{"compound": "α-quartz SiO2", "space_group": "P3221", "system": "As on Si's site next to C on O's site, charge 0, spin 1/2, about C1 symmetry, nucleus: O with 1 C at 1.35 Å and 1 Si at 1.64 Å, 1.35 Å from the atom with the most spin", "method": "HSE06", "principal component of A(¹⁷O) with the smallest absolute value [MHz]": -6.20, "¹⁷O HFC principal value A_ii (second largest in magnitude) [MHz]": -7.11, "¹⁷O principal hyperfine coupling constant (largest in magnitude) [MHz]": -66.5, "core correction A_1c to the ¹⁷O Fermi-contact hyperfine coupling [MHz]": 14.9}